DFT results

crystal & symmetry & case & functional & remark & result & measured \\
\hline
Zn$_{4}$MgSe$_{3}$Te$_{2}$ & R3m & +2% biaxial strain in the (0001) plane & HSE06 & - & theoretical smallest direct gap 1.568 eV; E(ε) − E(0) 6.415 meV per atom; direction-averaged in-plane stress σ$_{ip}$ (positive for tension) 1.902 GPa & - \\
WSSe & P3m1 & - & r2SCAN+D3(BJ) & doubtful: two programs disagree under rVV10 & c-axis lattice parameter 25.49 angstrom & - \\
rubidium potassium copper selenide RbKCu$_{2}$Se$_{2}$ & P$\bar{3}$m1 & - & PET-OMat-S+D3(BJ) (machine-learned potential) & - & bulk modulus B 41 GPa & - \\
intermetallic Rh$_{2}$ZnMg & P4/mmm & - & PBEsol & - & mean atomic volume 14 Å3/atom & - \\
Hf$_{2}$CdZnMg$_{2}$O$_{8}$ & Imm2 & - & PBEsol & doubtful & reciprocal of the direction-averaged inverse hole effective mass 1.003 m0 & - \\
tetragonal As2 Bi1 Cs1 Zn4 & P4/mmm, tetragonal & ε_[001] = +2%, uniaxial & r²SCAN & - & average lateral strain -0.382 % & - \\
cristobalite-type aluminium orthophosphate & I$\bar{4}$ & -1% biaxial strain in the (001) plane & MS-PBEl & - & E(ε) − E(0) 0.734 meV per atom; direction-averaged in-plane stress σ$_{ip}$ (positive for tension) -0.387 GPa & - \\
Al$_{3}$InP$_{2}$Sb$_{2}$ & Cm & -1% biaxial strain in the (001) plane & HSE06 & - & lowest optical phonon frequency at Γ (imaginary shown as negative) 54.19 cm-1 & - \\
titanium selenide Ti$_{3}$Se & Cmcm & - & PBEsol & - & E$_{form}$ -0.7 eV per atom & - \\
lanthanum zirconium nitride LaZr$_{3}$N$_{4}$ & Cmmm & - & MACE-MPA-0 (machine-learned potential) & - & E$_{form}$ -1.6 eV per atom & - \\
Sb$_{3}$GaSe$_{2}$S$_{2}$Te$_{2}$ & Cm & - & rVV10 & - & ω$_{max}$(Γ) of the simulation cell 249.7 cm-1; formation energy referenced to the Cm phases of Sb$_{3}$GaSe$_{4}$Te$_{2}$ and Sb$_{3}$GaS$_{4}$Te$_{2}$ -4.634 meV per atom & - \\
AlGaP2O8 & Cm & on the lattice of AlGaV2O8 & PBEsol & without LO-TO splitting & top zone-centre optical mode 1128 cm-1 & - \\
strontium calcium gold silicide Sr$_{2}$CaAu$_{3}$Si$_{6}$ & C2/m & on the lattice of Sr2CaPd3Si6 & vdW-DF3-opt2 & doubtful: it relaxed to a cell whose proportions differ from the given one's by over 8% & electronic DOS in a window of about ±0.4 eV centered on the Fermi energy 0.297 states/eV per atom & - \\
molybdenum rhenium silicide MoReSi & P$\bar{6}$2m & - & r²SCAN & - & density 12.20 g cm⁻³; average nearest-neighbor distance 2.560 angstrom; lattice constant a 7.063 angstrom; c-axis lattice parameter 2.933 angstrom; average of the 11 shortest interatomic distances from the Mo site 2.739 angstrom & - \\
titanium(II) selenide & Pnma & - & r²SCAN & doubtful & electrical resistivity at 300 K 71 μΩ-cm & - \\
TiSi$_{4}$C$_{5}$ & I$\bar{4}$ & - & r²SCAN & - & elastic stiffness constant C$_{33}$ 341.3 GPa; elastic stiffness constant C$_{44}$ 169.3 GPa; Poisson's ratio (Voigt–Reuss–Hill average) 0.241; aggregate compressional wave velocity V$_{P}$ 10.75 km s⁻¹; S-wave velocity of the polycrystalline material 6.282 km s⁻¹; Debye temperature from elastic constants 936.2 K & - \\
In4GaP5 & R3m & - & PBEsol & - & bulk modulus B 69 GPa & - \\
Sc2PbSnO6 & R3 & - & SG4 & - & reciprocal of the direction-averaged inverse hole effective mass 2.670 m0; isotropic shear modulus μ (Hill approximation) 59.08 GPa; isotropic Young's modulus in the Voigt–Reuss–Hill (VRH) scheme 156.1 GPa; elastic stiffness constant C$_{11}$ 253.2 GPa; elastic stiffness constant C$_{12}$ 128.1 GPa & - \\
strontium barium oxide SrBaO$_{4}$ & C2 & on the lattice of SrCaO4 & r2SCAN+D3(BJ)-ATM & doubtful: this method may have relaxed the cell to another structure than the given one & theoretical band gap 2.5 eV & - \\
In4N2S2Se & C2/m & - & PET-OMat-S (machine-learned potential) & - & lowest optical phonon frequency at Γ (imaginary shown as negative) 36.46 cm-1 & - \\
InB3P3As & P3m1 & - & LDA & - & lowest optical phonon frequency at Γ (imaginary shown as negative) 33.77 cm-1 & - \\
tin chromium molybdenum sulfide Sn$_{2}$CrMoS$_{8}$ & P3m1 & - & r2SCAN+rVV10 & not the ground state; doubtful: two programs disagree under rVV10 & average nearest-neighbor distance 2.495 angstrom; average of the 6 shortest interatomic distances from the Cr site 2.410 angstrom & - \\
intermetallic YZnIn$_{2}$ & C2/m & - & TM & - & electronic DOS in a window of about ±0.4 eV centered on the Fermi energy 0.354 states/eV per atom & - \\
MgMn3SeTe3 & C2 & - & PBEsol & - & isotropic shear modulus μ (Hill approximation) 10.61 GPa; isotropic Young's modulus in the Voigt–Reuss–Hill (VRH) scheme 29.27 GPa; ω$_{max}$(Γ) of the simulation cell 270.1 cm-1; highest spin moment of any atom 4.147 μB; Poisson's ratio (Voigt–Reuss–Hill average) 0.379; aggregate compressional wave velocity V$_{P}$ 3.374 km s⁻¹ & - \\
sodium aluminum dioxide & I$\bar{4}$2d & - & LDA & - & lowest optical phonon frequency at Γ (imaginary shown as negative) 156.5 cm-1 & - \\
orthorhombic tridymite (SiO2) & C2221 & -3% uniaxial strain along [001], other dimensions held & PBEsol0 & - & theoretical band gap 8.2 eV & unstrained SiO2 (phase not stated): band gap 8.8 eV \\
Ba3NP & P63/mmc & - & vdW-DF-cx & - & theoretical band gap 0.8 eV & - \\
cobalt aluminum germanide CoAlGe & P4/nmm & -1% biaxial strain in the (110) plane & r²SCAN & - & theoretical band gap 0.0 eV & - \\
zinc thallium tin phosphide ZnTl$_{2}$SnP$_{4}$ & I$\bar{4}$2m & - & HSE12s & - & electron band mass 0.05 m0 & - \\
barium ruthenium zinc germanide BaRuZnGe$_{2}$ & I$\bar{4}$m2 & - & r²SCAN & - & mean atomic volume 22 Å3/atom & - \\
silver hafnium fluoride Ag$_{3}$HfF$_{7}$ & Cm & - & SevenNet-0 (machine-learned potential) & - & E$_{form}$ -2.3 eV per atom & - \\
Pt5Pd3 & R-3m & - & PET-MAD-S 1.6 (machine-learned potential) & - & bulk modulus B 200 GPa & - \\